We ran r²SCAN+rVV10 on LiSr2NH2 in Pnma and found that its density is 3.33 g/cm³, its energy above competing phases is 49 meV/atom and its cohesive energy is 3.15 eV/atom. We ran DFT (r2SCAN) on YPb3 in Pm-3m and found that its density is 10.28 g/cm³, its energy above competing phases is 17 meV/atom, its cohesive energy is 3.51 eV/atom and its states at Fermi level is 0.656 per eV per atom.